{"formula": "cubic Y2O3", "sg": "Ia-3", "case": "interstitial O, charge -1, spin 1/2, about C1 symmetry, nucleus: Y with 7 O at 2.29 to 2.40 Å, 2.36 Å from the atom with the most spin", "xc": "DD-PBE0 on HSE06 geometries", "remark": "this charge is never the stable one; the isotropic part lacks core polarization", "isotropic ⁸⁹Y hyperfine coupling a [MHz]": 3.03, "axial ⁸⁹Y hyperfine coupling b (A∥ = a + 2b) [MHz]": -0.41}